First-principles data

According to r2SCAN+rVV10, NaRh$_{4}$As$_{12}$(310) surface (Im$\bar{3}$, #204) has a surface energy of 1.2 J/m2.

According to r2SCAN meta-GGA, NaCaPt$_{2}$Ge(111) surface (C2, #5) has a surface energy of 0.9 J/m2.

According to r2SCAN meta-GGA, the (11-24) surface of ZrBeSi (P63/mmc) has a surface energy of 2.2 J/m2.

At the r2SCAN+rVV10 level, Cu$_{2}$ZnSnTeSe$_{3}$(02$\bar{1}$) surface (P1, #1) (remark: may be polar) shows a surface energy of 0.6 J/m2.

At the r2SCAN+rVV10 level, Si$_{15}$AsF$_{64}$(111) surface (P$\bar{4}$3m, #215) shows a surface energy of 0.1 J/m2.

According to r2SCAN+rVV10, Ta$_{3}$Ru$_{5}$B$_{2}$(110) surface (P4/mbm, #127) has a surface energy of 3.5 J/m2.

At the r2SCAN+rVV10 level, NaTl-type NaIn(111) surface shows a surface energy of 0.5 J/m2.

According to r2SCAN meta-GGA, Mn$_{6}$FeZnN$_{2}$(001) surface (P4/mmm, #123) has a surface energy of 1.4 J/m2.

At the r2SCAN meta-GGA level, CaYPt$_{4}$Si$_{4}$(113) surface (P4mm, #99) shows a surface energy of 1.3 J/m2.

According to r2SCAN meta-GGA, MnCo$_{8}$(211) surface (I4/mmm, #139) has a surface energy of 2.6 J/m2.

At the r2SCAN+rVV10 level, PbSnTe$_{2}$(10$\bar{1}$1) surface (R$\bar{3}$m, #166) shows a surface energy of 0.4 J/m2.

According to r2SCAN meta-GGA, Ag$_{8}$Ga$_{7}$SbSe$_{8}$S$_{8}$(101) surface (P1, #1) has a surface energy of 0.3 J/m2.

At the r2SCAN meta-GGA level, the (103) surface of Th3Si2S (Immm) shows a surface energy of 0.9 J/m2.

At the r2SCAN meta-GGA level, the (230) surface of Hg4TeSe3 (Pmn21) (remark: perhaps lowered by a distortion) shows a surface energy of 0.1 J/m2.

At the r2SCAN+U+rVV10 level, the (110) surface of CrTiNbO6 (P42nm) shows a surface energy of 1.4 J/m2.

At the r2SCAN meta-GGA level, the (211) surface of CaCu2Sn2 (P4/nmm) shows a surface energy of 0.9 J/m2.